Compound; Space group; Case; Method; Calculated band gap [eV]
GaTe₁₋ₓSₓ (x = 0.25); P6₃/mmc; random solid solution; HSE06 hybrid DFT; 1.3